First-principles data

Q: What does r²SCAN give for Pd₅Te (C2/m, #12)?
A: The formation enthalpy is -0.19 eV atom⁻¹.